formula	space group	system	functional	result
C14 TiCr₂	-	(10-10) surface plane, thickness t = 12.5 Å	LDA	work function 3.85 eV
hexagonal Ge2Bi2Te5	P-3m1	neutral Li interstitial, 36-atom cell	HSE06	calculated gap between filled and empty levels 0.000 eV